Computed values

| Formula | Symmetry | System | Method | Result |
|---|---|---|---|---|
| CeZr11O24 | Cm | - | r²SCAN | E_form -3.70 eV per atom |
| gold silicide (AuSi) | Pnma | - | r²SCAN | D_calc 9.92 g/cm^3; decomposition energy ΔE_d (compound minus competing phases) 132 meV per atom; atomization energy per atom 3.92 eV per atom; density of states at the Fermi energy 0.43 per eV per atom |
| AuMo7Se16 | P1 | - | r²SCAN+rVV10 | shear modulus G 25 GPa; E-modulus 63 GPa |
| AuBr | P42/ncm | - | HSE | calculated VBM–CBM gap 2.54 eV |
| cesium mercury manganese chloride (Cs3Hg2MnCl9) | P-3m1 | - | HSE | calculated VBM–CBM gap 1.08 eV |
| calcium niobium oxide (CaNb2O6) | Pmma | - | HSE | calculated VBM–CBM gap 3.70 eV |
| epsilon-NTa(10-11) | P-62m | slab: large | r²SCAN | nitrogen adsorption energy calculated with the r²SCAN functional -1.63 eV |
| intermetallic PrRhIn2(130) | Cmcm | - | r²SCAN | work function 3.82 eV |
| scandium zirconium nitride (ScZrN2) | P4/mmm | Ir as a dilute alloying solute | r²SCAN | dilute heat of solution of Ir 3.22 eV; dissolution energy of iridium at saturation 3.43 eV; misfit volume of Ir 16.3 Å³ |
| AuCu3-type GdSn3 | - | - | r²SCAN | bulk modulus B_0 62 GPa |
| Y2Ni3Rh | R-3m | - | r²SCAN | shear modulus G 47 GPa; E-modulus 125 GPa |
| LiNiTe2O8 | P-1 | - | r²SCAN+U | D_calc 5.78 g/cm^3 |
| CKO3Rb | P2_1/c | - | HSE | calculated min. direct gap 5.47 eV; calculated band gap including spin-orbit coupling 5.47 eV; D_calc 3.01 g/cm^3; decomposition energy ΔE_d (compound minus competing phases) -5 meV per atom |
| AgCd2InS2Se2 | Cm | - | G0W0 with spin-orbit coupling | calculated VBM–CBM gap 1.10 eV |
| MgCdGe2As4 | I-4 | interstitial Cd | the study of a defect (r²SCAN+rVV10, against HSE06's band edges) | ΔH_f of the defect at E_F = E_VBM + E_g/2 in its most favorable growth limit 2.28 eV; interstitial formation energy at mid-gap (elemental reference) 1.93 eV |
| ordered inverse spinel In2MgO4 | P4_122 | - | the study of doping limits (r²SCAN, against HSE06's band edges) | Fermi-level limit for hole doping, measured upward from the top of the valence band 2.01 eV; E_CBM − E_pin for n-type doping -0.77 eV |
| lanthanum palladium sulfide (LaPd3S4) | Pm-3n | neutral sulfur vacancy, S-rich conditions | r²SCAN | E_form 2.63 eV |
| potassium silver telluride (KAgTe) | P4/nmm | - | r²SCAN+rVV10 | D_calc 5.11 g/cm^3; decomposition energy ΔE_d (compound minus competing phases) 15 meV per atom; atomization energy per atom 2.93 eV per atom |
| intermetallic Rh2NbIn | Fm-3m | - | r²SCAN+rVV10 | D_calc 10.66 g/cm^3; decomposition energy ΔE_d (compound minus competing phases) 84 meV per atom; atomization energy per atom 5.72 eV per atom; density of states at the Fermi energy 0.92 per eV per atom |
| GeSe4Zn2 | I-42m | - | r²SCAN+rVV10 | elongation of the Wulff shape 1.21; equilibrium morphology flatness 1; percentage of total facet area from the dominant form in the equilibrium morphology 89 %; mean specific surface energy of the Wulff polyhedron 0.47 J/m^2; E_form (5 nm NP) -0.498 eV per atom; sphericity of the equilibrium crystal shape 0.88 |
| Mg4Ti2C | P-3m1 | (0001) surface | r²SCAN | work function 4.06 eV |
| Sc3As2Se | Immm | - | r²SCAN+rVV10 | bulk modulus B_0 93 GPa |
| HgCdTe2 | I-42d | (110) surface | r²SCAN | surface energy γ 0.20 J/m^2 |
| intermetallic Mo3Ir(111) | Pm-3n | - | r²SCAN | work function 4.27 eV |
| yttrium boride (YB6) | Pm-3m | - | r²SCAN | E_form -0.46 eV per atom |
| Cd2Zn2Te3Se | Cmm2 | - | HSE | calculated min. direct gap 1.57 eV; calculated band gap including spin-orbit coupling 1.33 eV |
| intermetallic CaMn4Al8 | I4/mmm | - | r²SCAN, from the Fermi surface | mean intraband plasma frequency 1.66 eV |
| BaIn6Sn | P4/mmm | - | r²SCAN | shear modulus G 13 GPa; E-modulus 34 GPa |
| stannite Ag2CdS4Sn | - | - | DD-r²SCANH with spin-orbit coupling | excess of the smallest direct bandgap over the fundamental bandgap at the DD-r2SCANH level 0.00 eV |
| Hf4TiC5 | I4/m | (001) surface | the study of adsorption in HSE06+D4 (starting from r²SCAN's structures) | energy of adsorption of oxygen from D4-corrected HSE06 -0.04 eV |
| N2O4 | P2_1/c | - | HSE | calculated VBM–CBM gap 4.21 eV |
| Sr2GdRuO6 | P21/c | - | r²SCAN | E_form -2.68 eV per atom |